{"compound": "initially bare Ru(0001), then modified (added O: 7.9 per nm²)", "system": "recoil ejection of O from the surface, kick along the outward normal to the O atom, which has 3 O-Ru bonds to the surface and is outermost, 0.76 nm² cell at 0 K, one trajectory after a recoil of 5.819 eV", "method": "r2SCAN molecular dynamics", "peak restoring force on O [eV/Å]": 4.95, "vertical rise Δz of O at maximum force [Å]": 0.71, "polar ejection angle θ as the O clears the surface [degrees]": 1, "kinetic energy of O parallel to the surface at the moment of escape [eV]": 0.00, "slab KE as O clears the surface [eV]": 0.15, "max. displacement in the slab as the O gets clear [Å]": 0.18}
{"compound": "initially bare cubic TaN(100), then modified (added O: 7.8 per nm²)", "system": "recoil ejection of O from the surface, kick along the outward normal to the O atom, which has 2 O-Ta bonds to the surface and is outermost, 0.77 nm² cell at 0 K, one trajectory after a recoil of 11.1 eV", "method": "r2SCAN molecular dynamics", "peak restoring force on O [eV/Å]": 5.77, "vertical rise Δz of O at maximum force [Å]": 0.98, "polar ejection angle θ as the O clears the surface [degrees]": 29, "kinetic energy of O parallel to the surface at the moment of escape [eV]": 0.37, "slab KE as O clears the surface [eV]": 0.25, "max. displacement in the slab as the O gets clear [Å]": 0.19}